DFT results

intermetallic PtAu₄ (space group I4/m, tetragonal), +1.5% biaxial strain in (100), no Poisson relaxation | r2SCAN meta-GGA (remark: without LO-TO splitting) | top zone-centre optical mode: 126 1/cm
kesterite Cu₂MnGeS₄ | HISS | volume: 19.4 Å³ per atom
chalcopyrite copper gallium telluride (space group I4̄2d, tetragonal), +3% [110] uniaxial strain, lateral dimensions fixed | HSE06 hybrid DFT | average nearest-neighbor distance ⟨dNN⟩: 2.624 Å | shortest center-to-vertex distance in the Te coordination polyhedron: 2.614 Å | maximum distance from Te to its first-shell neighbors: 2.673 Å
intermetallic Zr₂TaRu₆In₃ (space group Cmmm, orthorhombic) | r2SCAN meta-GGA | average distance between Zr and its 8 nearest neighbours: 2.768 Å